Computed values

aqueous ligand substitution [Ge(OH)5]⁻ + HF → [GeF(OH)4]⁻ + H2O
functional: PBE0-D3(BJ)/SMD//B3LYP-D4 with no outer waters
remark: not checked against measurements, and ωB97M-V/SMD's mean absolute error on binding constants is 8.1 log units
logarithmic equilibrium constant log K at 25 °C: 10.1

BCl3 on the bare (10-10) surface of wurtzite ZnO, undissociated, 0.75 molecules/nm²
functional: r2SCAN+rVV10
remark: at best metastable, as a reacted form is lower in r2SCAN+rVV10
net Bader charge of the adsorbate: 0.12 e
adsorption-induced vacuum level shift: 0.34 eV

homogeneous gas reaction in which RhCl(CO)2 and SiH(CH3)3 swap ligands to yield RhH(CO)2 and SiCl(CH3)3
functional: ωB97X-D3(BJ)
Rh-H bond length in the first product (bond formed by the reaction): 1.52 Å
MBO of the newly formed Rh–H bond in product 1: 0.92
q_Rh (Hirshfeld, product 1): 0.08 e
r(Si–Cl) for the bond formed in the second product: 2.08 Å
Mayer bond index for the Si-Cl bond formed in the second product: 1.09
Hirshfeld atomic charge of Si in the second reaction product: 0.39 e

amorphous SiO2 with 4.1 OH per nm², reaction O-[C3H9Si]* + Hf(OiPr)4 → O-Hf(OiPr)3* + [C3H9Si]OiPr (Hf(OiPr)4 = tetraisopropoxohafnium) at a full inhibitor layer of (dimethylamino)trimethylsilane (bound by SiMe3(NMe2) + H* → SiC3H9* + C2H7N; 2.8 per nm²), 1.45 nm² cell, gas at 10 Pa
functional: transition-state theory on r2SCAN+rVV10
remark: not checked against measurements; an unconfirmed saddle; one patch of a glass that a learned potential made; the separated products may be too high; the slab has a lower form; with estimated vibrations
log10(net TOF / s⁻¹) at 150 °C, without competing reactions: -22.1
log10(net TOF / s⁻¹) at 250 °C, without competing reactions: -19.1
log10(net TOF / s⁻¹) at 350 °C, without competing reactions: -17.1

a-GeS2, reaction Ge-S + HF → Ge-F + H-S of one molecule with one Ge-S bond, product of attack on Ge with 2 S ligands, at one bond of length 2.35 Å selected for a low TS, leaving S attached to 2 Ge at 83° relative to the bond
functional: r2SCAN+rVV10
remark: a learned potential made the glass; the attacked bond doesn't fully break
distance between the attacked Ge and the leaving S: 2.79 Å
interatomic distance from the attacked Ge center to the F of the reacting molecule: 1.81 Å
internuclear distance r from the transferred H to the F of the attacking molecule: 2.62 Å
S···H distance (leaving atom to transferred atom): 1.35 Å

hydrogen interstitial defect in amorphous In-Ga-Zn oxide of metal composition In:Ga:Zn = 2:2:1, 168-atom model no. 4, E_F = E_CBM, chemical potential from ½H2
functional: r2SCAN
remark: a learned potential made the glass; not checked against measurements; includes a lasting rearrangement of the glass
minimum E_form over sites (q = -1, hydroxyl next to 2 trapped electrons): -0.62 eV

an isolated pair of neutral Be and Br atoms, lowest electronic state found, spin-unrestricted
functional: scalar-relativistic r2SCAN
net unpaired electron count at an internuclear distance of 0.1 Å: 1
net unpaired electron count at an internuclear distance of 0.125 Å: 1
net unpaired electron count at an internuclear distance of 0.15 Å: 1
net unpaired electron count at an internuclear distance of 0.2 Å: 1
net unpaired electron count at an internuclear distance of 0.25 Å: 1
net unpaired electron count at an internuclear distance of 0.3 Å: 1

InGaZnO4 (space group P2/m), N on O's site next to a vacancy of O, Ga and Zn ordered in rows, charge 0, spin 1/2, on the O site with 2 Ga and 2 Zn at a mean 1.99 Å and the O site with 2 Ga and 2 Zn at a mean 2.03 Å, about C1 symmetry, nucleus: Ga with 4 O at 1.90 to 2.07 Å, with the most spin
functional: r2SCAN on HSE06 geometries
remark: this charge is never the stable one
⁶⁹Ga quadrupolar coupling constant C_Q: 26.1 MHz
site spin magnetisation (Voronoi-cell integration): 0.295 electrons

O on N's site in a stack of monoclinic HfO2(010) between TiN(001) electrodes with 7.5 more O per nm², in the electrode's outer plane at interface 1, at a site bonded to 5 Ti, 9.4×10¹³ per cm²
functional: r2SCAN
remark: one site in one model; not checked against measurements
defect formation energy at the electrode Fermi level, referenced to O2 and N2 molecules: -2.90 eV

clean Rh(111), Cl atom (in BCl2; bonded to B, and to Rh of the surface; one of 2 alike) of reacted BCl3 (split into BCl2 (on Rh) and Cl (on Rh)), at a coverage of 1.01/nm²
functional: r2SCAN ΔSCF on r2SCAN+rVV10 geometries
remark: not checked against measurements; other products may be lower
chemical shift of the chlorine 2p3/2 binding energy relative to chlorine bonded to boron in BCl3 vapour, corrected by adding the work function of the adsorbate-free surface: -2.91 eV
initial-state contribution to the Cl 2p3/2 core-level shift relative to Cl bonded to B in gas-phase BCl3, with the work function of the adsorbate-free surface added: 0.26 eV
final-state component ΔE_final of the Cl 2p3/2 shift from Cl bonded to B in BCl3 gas, after addition of the work function of the surface without adsorbate: -3.17 eV

gas-phase ion-pair formation e⁻ + EtCOMe → CH3CO⁺ + C2H5⁻ + e⁻, parent molecule: 2-butanone
functional: CCSD(T)//ωB97X-D3(BJ)
remark: not checked against measurements
thermochemical reaction threshold ΔE(0 K): 10.69 eV

rutile germania, Al_{Ge}–H_{i} complex, charge 0, atom: O with 2 Ge at 1.86 to 1.87 Å and 1 Al at 1.88 Å, 1.9 Å from the defect
functional: HSE06 ΔSCF on r2SCAN geometries
remark: such values missed their lab check
ΔBE(O 1s) vs. defect-free bulk: -0.43 eV

hexagonal WC (tungsten carbide) (space group #187), structure type WC, shear plane (0001), shear direction [1-100], other σ_ij = 0
functional: r2SCAN
shortest W–C bond length at peak stress among bonds present in the unstrained crystal: 2.08 Å
longest W-C distance at maximum stress among pairs that are neighbours in the undeformed lattice: 2.48 Å

clean (110) surface of RuAl, I atom (bonded to Hf, and to Al and 2 Ru of the surface; one of 2 alike) of intact adsorbed HfI4, at a coverage of 1.00/nm²
functional: PBEsol ΔSCF on r2SCAN+rVV10 geometries
remark: its lab check passed, but had no case like this; partly dissociated, with a bond stretched by over 18%
BE(I 3d5/2) relative to the Fermi edge with single-line experimental calibration: 619.94 eV

gas-phase dissociative electron attachment e⁻ + MoO(OMe) → MoO + OCH3⁻
functional: CCSD(T)//ωB97X-D3(BJ)
remark: not checked against measurements; some of this molecule's thresholds have a large triples correction
thermochemical reaction threshold ΔE(0 K): 3.08 eV

reaction Ti(CH3CH(CH3)O)4(NH2)* → Ti(CH3CH(CH3)O)3(NH2)* + CH3CH(CH3)O* on N/Ti-terminated TiN(100)
functional: rev-vdW-DF2
remark: this method missed its lab check
energy barrier for the surface reaction from the adsorbed initial state: 1.30 eV

clean Mo(110), reaction MoO2Cl2 → MoOCl2* + O* at a full inhibitor layer of 3-hexyne (bound by hexyne → C6H9* + ½ H2; 3.3 per nm²), supercell area 1.54 nm², p_gas = 10 Pa
functional: transition-state theory on rev-vdW-DF2//r2SCAN+rVV10
remark: not checked against measurements; from a constrained structure, not a true saddle; the adsorbed precursor is ionized, so this holds only at about one per cell; the top may be a constrained point on the way into the layer; with estimated vibrations
log10[k(400 °C)/s⁻¹] for the adsorbed precursor state reacting: 3.7

vtms adsorbed on Al-terminated θ-CuAl2(001), vtms: vinyltrimethylsilane, SiC5H12
functional: detailed balance with unit sticking on rev-vdW-DF2
remark: this method missed its lab check on binding energies
log10 k_des (s⁻¹) at 200 °C: 2.8
log10 k_des (s⁻¹) at 300 °C: 5.5
log10 k_des (s⁻¹) at 400 °C: 7.3

H-passivated Si(100)-2×1 with each dimer atom bonded to one H, reaction HfCp2Me2 → Hf(C5H5)2Me* + Me* (opening one of the surface's Si-Si bonds; HfCp2Me2 = bis(cyclopentadienyl)dimethylhafnium), in-plane cell area 1.18 nm²
functional: optB88-vdW//r2SCAN+rVV10
remark: r2SCAN+rVV10 missed its lab check on barriers; a lower path may exist
activation barrier relative to the adsorbed state: 2.04 eV
apparent barrier (transition state vs. separated reactants): 1.33 eV

wurtzite AlN (space group P63mc), Ir on Al's site, charge +2, no free-carrier scattering, 1e20 defects/cm³, averaged over directions
functional: HSE06 (partly with r2SCAN force constants) + T-matrix and Boltzmann transport
remark: the same calculation in r2SCAN missed its lab check on dopants that give free carriers; the defect's scattering is probably a little low; from a small supercell, whose images affect the defect strongly
lattice thermal conductivity reduction at 300 K: 71 %
extra thermal resistivity at T = 300 K: 7.3 m K/kW

amorphous In2O3, In atom (with a share of the trapped electrons; neighbours O at 2.08, 2.09, 2.27 and 2.31 Å; nearest metal In at 2.83 Å; 2.79 Å from the defect) at interstitial H (charge -1; as a hydroxyl; nearest metals In at 2.6 Å, In at 2.7 Å, In at 2.8 Å, In at 2.8 Å and In at 3.1 Å)
functional: r2SCAN
remark: a learned potential made the glass; it may ionize in a larger cell; metals trap two of the electrons, and in HSE06 such forms are almost never as stable as charge +1; includes a lasting rearrangement of the glass
change in s-orbital occupation in the atomic sphere relative to the same atom in the defect-free structure: 0.09

AlH2(dmap) adsorbed on Al/Ni-terminated NiAl(110), dmap: 1-dimethylamino-2-propoxide
functional: RPBE//rev-vdW-DF2
remark: the same calculation in rev-vdW-DF2 missed its lab check on binding energies
ΔG of adsorption at 200 °C and a pressure of 10 Pa, harmonic adsorbate model: 0.50 eV
ΔG of adsorption at 300 °C and a pressure of 10 Pa, harmonic adsorbate model: 0.79 eV
ΔG of adsorption at 400 °C and a pressure of 10 Pa, harmonic adsorbate model: 1.07 eV

LuZnSn2 (space group P4/nmm), r2SCAN structure
functional: r2SCAN + Boltzmann transport with a constant mean free path
remark: not checked against measurements
transverse orbital magnetoresistance ratio averaged over three axes for field times mean free path of 100 T nm: 3.2 %
transverse orbital magnetoresistance ratio averaged over three axes for field times mean free path of 1000 T nm: 70 %
ordinary (orbital) longitudinal magnetoresistance averaged over three axes at a field–mean-free-path product of 100 T nm: 2.0 %
ordinary (orbital) longitudinal magnetoresistance averaged over three axes at a field–mean-free-path product of 1000 T nm: 38 %

gaseous Ir(NH2)⁺, quartet, cation of: amidoiridium
functional: r2SCAN-D4//ωB97X-D3(BJ)
remark: the doublet is spin-contaminated, so the true gap may differ much
doublet–quartet electronic energy gap (E_D − E_Q): 0.16 eV

a-InZnO (In:Zn = 1:2), Zn atom (bonded to 5 O at 1.99 to 2.20 Å), non-defective cell, melt-quench realization 1
functional: HSE06 on r2SCAN geometries
remark: such values missed their lab check; a learned potential made the glass
⁶⁷Zn NMR quadrupolar coupling parameter C_Q: 8.3 MHz

isolated slab with 5 metal-atom layers built from bulk P42/nmc HfO2 in the (101) orientation, hkl for a 3.6 × 3.6 × 5.2 Å cell, ε_biax = -1.5%, bare
functional: r2SCAN+rVV10
remark: not checked against measurements
avg. bond length of surface O (CN = 3): 2.20 Å
mean Bader charge of 3-coordinate oxygen at the surface: -1.34 e
avg. bond length of surface O (CN = 4): 2.18 Å
mean Bader charge of 4-coordinate oxygen at the surface: -1.34 e

the gas-phase ion-pair formation e⁻ + NtBu → tBu⁻ + N⁺ + e⁻, parent molecule: tert-butylnitrene
functional: r2SCAN-D4//ωB97X-D3(BJ)
remark: not checked against measurements
thermochemical reaction threshold ΔE(0 K): 17.98 eV

bare (0001) β-Si3N4, surface N atom (bonded to 2 Si, and to Al of the adsorbate; 0.3 Å below the adsorbate-free surface's top heavy atom) beside intact adsorbed AlCl3, at a coverage of 0.67/nm²
functional: r2SCAN+rVV10
remark: the surface is metastable, as it has a lower form; at best metastable, as a reacted form is lower
d_min(N–Si): 1.69 Å
longest N-Si bond distance: 1.72 Å
N(surface)-Al(adsorbate) bond distance: 1.79 Å

zinc-blende boron nitride, V_{B}–V_{N} complex, charge +1, spin 1/2, about Cs symmetry, nucleus: N with 3 B at 1.52 Å, with the most spin
functional: HSE06
a_iso(¹⁴N): 56.1 MHz
nitrogen-14 anisotropic hyperfine parameter (A∥ − a)/2: 34.0 MHz
¹⁴N NQCC: 2.48 MHz
asymmetry parameter η: 0.09
site spin magnetisation (Voronoi-cell integration): 0.637 electrons
integrated s spin density inside the atomic PAW sphere: 0.028 electrons

O2_ads on iridium (211)
functional: detailed balance with unit sticking on r2SCAN+rVV10//rev-vdW-DF2
remark: the same calculation in rev-vdW-DF2 missed its lab check on binding energies
log10 k_des (s⁻¹) at 200 °C: -9.8
log10 k_des (s⁻¹) at 300 °C: -5.3
log10 k_des (s⁻¹) at 400 °C: -2.1

hydroxylated monoclinic ZrO2(-111), with 4.5 bridging OH per nm², carrying the product of O-H* + Ru(EtCp)2 → O-Ru(EtCp)* + EtCpH, reaction Ru(EtCp)* + H2 → RuH* + EtCpH, in-plane cell area 1.33 nm²
functional: optB88-vdW//r2SCAN+rVV10
remark: not checked against measurements; the precursor's own reaction is doubtful
ΔE, separated reactants → adsorbed products: -0.11 eV
overall reaction energy, separated reactants to separated products: 2.65 eV
desorption energy E_des of the gas-phase product: 2.76 eV

CCHCHCHC_ads on cobalt (0001)
functional: rev-vdW-DF2
net Bader charge of the adsorbate: -0.92 e
adsorption-induced work function change at a coverage of one adsorbate per 0.85 nm²: -0.66 eV
highest-frequency harmonic mode of the adsorbate: 3080 cm^-1